First-principles data

RbPb2PBr2 (P-6m2), (0001) biaxial strain, ε = -2% / HSE06@PBE / calculated bandgap energy: 0.65 eV
ordered W0.75Mo0.25Se2 (P-6m2) / rVV10 / GH: 33.14 GPa / E_VRH: 81.74 GPa / elastic constant C11: 172.4 GPa / elastic constant C12: 38.66 GPa / elastic constant C13: 14.09 GPa
Pb3HfZr2Se9 (P3m1), P = 1 GPa / B3LYP / calculated bandgap energy: 1.19 eV
Li2NbAsO6 (R3) / SevenNet-l3i5 (machine-learned potential) (remark: without LO-TO splitting) / ω_max(Γ): 718 1/cm